Relaxed structures from a DFT study of Na on Zn's site next to S on O's site in ZnO (P63mc)

They can include metastable forms, forms that only their symmetry keeps from distorting, and reference structures, such as a clean host or a free molecule. Many lattices were held, and may come from another functional. Learned potentials proposed many of the starting structures, and made any amorphous part.

A supercell with the defect (1 Na, 69 O, 1 S and 69 Zn atoms, net moment 1 μB), relaxed in HSE06:
140
Lattice="0 11.2078 -5.2115 8.0885 -8.4059 -5.2115 -8.0885 -8.4059 -5.2115" pbc="T T T"
O 0 -3.72 -13.668
S -0.002 -9.331 -13.633
Zn 0.003 -7.143 -12.984
Zn -1.652 -4.58 -13.028
Zn 1.654 -4.579 -13.028
Zn -0.001 -1.857 -13.034
Zn -3.243 -1.835 -13.02
Zn 3.244 -1.836 -13.018
O 0.001 -13.068 -11.065
O -1.64 -10.296 -11.058
O -3.217 -7.492 -11.066
O 3.218 -7.494 -11.065
O -1.612 -4.662 -11.054
O 1.611 -4.662 -11.054
O -3.181 -1.865 -11.054
O -0.002 -1.87 -11.064
O 3.176 -1.866 -11.052
O -1.609 0.944 -11.071
O 1.61 0.944 -11.07
O 1.647 -10.299 -11.044
O 0.001 -7.438 -11.042
O -4.85 0.941 -11.049
O 4.853 0.941 -11.047
Zn 0.004 -9.344 -10.485
Zn 0.001 -14.947 -10.442
Zn -1.621 -12.175 -10.423
Zn 1.625 -12.178 -10.419
Zn -1.641 -6.519 -10.418
Zn 1.643 -6.519 -10.417
Zn -3.24 -3.727 -10.435
Zn 0 -3.727 -10.423
Zn 3.24 -3.729 -10.435
Zn -4.822 -0.938 -10.439
Zn -1.594 -0.917 -10.429
Zn 1.591 -0.917 -10.429
Zn 4.819 -0.94 -10.442
Zn -6.456 1.918 -10.436
Zn -3.229 1.866 -10.431
Zn 0.001 1.879 -10.432
Zn 3.231 1.866 -10.432
Zn 6.46 1.917 -10.436
O -1.615 -12.139 -8.457
O 1.614 -12.142 -8.453
O -3.227 -9.354 -8.453
O 0.001 -9.344 -8.503
O -4.83 -6.582 -8.467
O 4.831 -6.585 -8.465
O -6.422 -3.829 -8.453
O 6.421 -3.835 -8.456
O -4.76 -0.933 -8.453
O -1.579 -0.92 -8.453
O 1.577 -0.92 -8.453
O 4.757 -0.933 -8.455
O -3.231 1.864 -8.457
O 0 1.878 -8.46
O 3.232 1.865 -8.457
O -1.614 4.637 -8.487
O 1.614 4.641 -8.482
O -4.815 4.712 -8.45
O 3.23 -9.353 -8.447
O -1.617 -6.538 -8.448
O 1.618 -6.537 -8.447
O -3.215 -3.745 -8.45
O 0 -3.736 -8.445
O 3.215 -3.746 -8.449
O -6.415 1.966 -8.447
O 6.418 1.964 -8.447
O 4.816 4.713 -8.45
Zn 0.001 -7.487 -7.853
Zn -1.685 6.496 -7.866
Zn 1.68 6.5 -7.857
Zn -4.858 -10.266 -7.813
Zn -1.605 -10.274 -7.836
Zn 1.606 -10.275 -7.835
Zn 4.861 -10.267 -7.812
Zn -3.22 -7.496 -7.823
Zn 3.221 -7.496 -7.819
Zn -4.797 -4.74 -7.831
Zn -1.601 -4.676 -7.808
Zn 1.601 -4.676 -7.807
Zn 4.795 -4.743 -7.83
Zn -6.205 -2.028 -7.774
Zn 6.197 -2.036 -7.787
Zn -3.159 -1.877 -7.833
Zn -0.001 -1.88 -7.8
Zn 3.156 -1.878 -7.833
Zn -4.851 0.935 -7.832
Zn -1.61 0.946 -7.832
Zn 1.612 0.947 -7.832
Zn 4.853 0.936 -7.834
Zn -3.229 3.728 -7.82
Zn 0 3.74 -7.817
Zn 3.229 3.73 -7.82
O -3.227 -7.477 -5.853
O 0.001 -7.478 -5.88
O -4.835 -4.661 -5.859
O 4.836 -4.659 -5.858
O -3.226 -1.863 -5.861
O 3.23 -1.863 -5.861
O -1.612 0.932 -5.857
O 1.614 0.932 -5.857
O -1.847 6.4 -5.933
O 1.831 6.412 -5.92
O 0.002 9.601 -5.92
O 3.228 -7.475 -5.849
O -6.439 -7.408 -5.848
O 6.441 -7.408 -5.847
O -1.602 -4.667 -5.828
O 1.603 -4.667 -5.827
O 0.001 -1.886 -5.821
O -3.277 3.681 -5.85
O 0.001 3.728 -5.84
O 3.274 3.686 -5.85
Na -0.014 7.474 -5.815
Zn -1.607 -6.55 -5.242
Zn -4.821 -6.52 -5.211
Zn 1.608 -6.549 -5.238
Zn 4.823 -6.519 -5.211
Zn -3.229 -3.724 -5.235
Zn 3.228 -3.725 -5.232
Zn -4.83 -0.938 -5.201
Zn -1.616 -0.928 -5.231
Zn 1.618 -0.928 -5.231
Zn 4.835 -0.936 -5.208
Zn -3.243 1.832 -5.228
Zn 3.244 1.835 -5.23
Zn 0.001 1.864 -5.216
Zn -1.649 4.632 -5.234
Zn 1.647 4.636 -5.23
Zn 0 -3.739 -5.147
O -3.254 -3.706 -3.271
O 3.251 -3.708 -3.266
O -1.641 -0.916 -3.266
O 1.644 -0.916 -3.266
O 0.001 1.854 -3.241
O -0.001 -3.734 -3.148
Zn 0.001 -1.791 -2.644
Zn -1.621 0.937 -2.605
Zn 1.623 0.938 -2.606
Zn 0.001 3.725 -2.62
